Computed values

Q: What does optB86b-vdW on r2SCAN geometries give for Zn substituting for Al in Ti2AlC [P63/mmc] (remark: not checked against measurements)?
A: The defect formation energy of dissolved Zn, chemical potentials fixed by bulk Zn and bulk Al is 0.70 eV.

Q: What does RPBE on r2SCAN geometries give for K_i in amorphous Ta50C25N25 (relaxed from the largest voids, mean over sites) (remark: not checked against measurements; a learned potential made the glass)?
A: The E_sol vs. bulk K is 3.68 eV.

Task: estimate the PBEsol on r2SCAN geometries result for Ga on N's site in NbN [P-6m2] (remark: not checked against measurements).
Answer: Ga impurity formation energy, referenced to bulk Ga and N2 7.68 eV

Q: What does r2SCAN+rVV10 on r2SCAN geometries give for V interstitial in a-Si3N4 (charge 0, mean over cells' lowest sites) (remark: not checked against measurements; a learned potential made the glass; the guest binds to a flaw of the glass in some cells)?
A: The E_sol vs. bulk V is 0.31 eV and the E_sol vs. isolated V atom is -4.60 eV.